formula  symmetry  case  functional  remark  ¹⁷O hyperfine coupling (A_xx + A_yy + A_zz)/3 [MHz]  A_dip(¹⁷O) (A∥ = A_iso + 2A_dip) [MHz]
α-alumina  R3̄c, No. 167  complex formed by oxygen-site carbon and aluminum-site zinc, charge 0, spin 1/2, about C1 symmetry, nucleus: O with 4 Al at 1.83 to 1.98 Å, 2.5 Å from the atom with the most spin  r2SCAN on HSE06 geometries  this charge is never the stable one; in a test radical the isotropic part was over 25% off the all-electron value  -25.2  -9.70
monoclinic ZrO2  P21/c  Ni on Zr's site, charge -2, spin 1, about C1 symmetry, nucleus: O with 3 Zr at 2.10 to 2.22 Å and 1 Ni at 2.27 Å, 2.27 Å from the atom with the most spin  r2SCAN on HSE06 geometries  in a test radical the isotropic part was over 25% off the all-electron value  -12.2  -3.33